First-principles data

[SevenNet-l3i5 (machine-learned potential)] NbSiO4 (Cmmm, orthorhombic): bulk modulus = 264 GPa
[MACE-MPA-0 (machine-learned potential)] Al2Ga2AsSb3 (Pm, monoclinic): bulk modulus = 53 GPa